MgY2N (P63/mmc), neutral missing Mg atom (VMg), 32-atom cell, from the pure elements by r2SCAN => formation energy 1.38 eV